Simulation summary

compound	space group	case	theory	energy above the competing phase assemblage with the Perdew-Burke-Ernzerhof functional [meV/atom]
kotulskite (PdTe)	P63/mmc	compare: mixture	PBE against the same mixture	10
SrCoSi3	I4mm	compare: mixture	PBE against the same mixture	58
LuHg8Ga	R-3m	compare: mixture	PBE against the same mixture	79
RbZrCl5	C2/m	compare: mixture	PBE against the same mixture	47
Ti2AlB2	P-6m2	compare: mixture	PBE against the same mixture	8